Simulation summary

TASK on r2SCAN+rVV10 geometries run on TiN/o-Hf0.5Zr0.5O2/TiN stack in short circuit ((001)-oriented Pca2_1 film, N-terminated (111) electrodes), 8 cation planes thick, ordered alloy, rock-salt TiN strained to fit the film, abrupt single-domain model, polarization counted from cubic fluorite, with 1/2 O removed for each outermost cation at its top interface, at the bottom electrode (remark: the same calculation in r2SCAN+rVV10 missed its lab check; an electrode reconstructed; includes any change in the interface's bonding) finished: change in electron barrier height on polarisation reversal (pointing away from the electrode minus towards it) = -1.92 eV